Simulation summary

LAK predicts that triclinic Zn2CdSSe2 (space group P1) (remark: doubtful: it includes the strain energy of another functional's geometry) has a heat of formation of -0.91 eV per atom.